Computed values

With DD-RSH-CAM, we obtain for Ag substituting for Y in bixbyite Y2O3 (Wyckoff 8a site, 6-fold coordinated by O, mean neighbour distance 2.28 Å) a most positive stable charge state of 2 e. With optB88-vdW//r2SCAN+rVV10, we obtain for RuO4 adsorbed on a full inhibitor layer of acetic acid (bound by AcOH → C2H3O2* + ½ H2; 6.7 per nm²) on clean copper (111) surface (A = 1.48 nm² per cell) (remark: not checked against measurements; the adsorbed precursor is ionized, so this holds only at about one per cell) a non-dissociative adsorption energy (negative if bound) of -0.84 eV. With r2SCAN ΔSCF on r2SCAN+rVV10 geometries, we obtain for an F atom (bonded to Hf of the surface) of reacted ClF3 (split into ClF2 (on Hf) and F (on Hf)) on OH-terminated m-HfO2(-111) (terminal OH: 2.3 nm⁻², bridging OH: 2.3 nm⁻²) (adsorbed at a surface density of 0.76 × 10¹⁴ per cm²) (remark: its lab check passed, but had no case like this; other products may be lower) a F 1s binding energy (referenced to the vacuum level of the adsorbate-free surface, calibrated to one measured line) of 688.90 eV. Calculations on the reaction N-H* + Ru(PhEt)(Et-chd) → N-Ru(PhEt)(Et-chd·H)* (Ru(PhEt)(Et-chd) = (1-ethyl-1,4-cyclohexadiene)(ethylbenzene)ruthenium) on amorphous Si3N4 surface with 4.3 NH2 nm⁻² and 4.3 NH nm⁻² (at a gas pressure of 10 Pa, in a 1.16 nm² simulation cell) with transition-state theory on rev-vdW-DF2//r2SCAN+rVV10 (remark: this method missed its lab check on sticking probabilities; a lower path may exist; crowded by its periodic images; its edge-sharing tetrahedra may be unusually reactive; one patch of a glass that a learned potential made; the path runs on past a lower product; the product can fall back, so it assumes a further step that takes 1 s; the slab has a lower form; with estimated vibrations) yield a base-10 logarithm of the per-site net rate in s⁻¹ at 150 °C, assuming no competing reactions of -24.2, a base-10 logarithm of the per-site net rate in s⁻¹ at 250 °C, assuming no competing reactions of -22.6, a base-10 logarithm of the per-site net rate in s⁻¹ at 350 °C, assuming no competing reactions of -21.5 and a base-10 logarithm of the per-site net rate in s⁻¹ at 450 °C, assuming no competing reactions of -20.6.